DFT results

PBEsol run on NbMo2 (Cmmm) finished: bulk modulus B = 248 GPa